{"compound": "Ru₄Sc₂La₃KAs₄O₅ (001)", "space_group": "P4/mmm", "method": "r²SCAN", "work function [eV]": 1.97}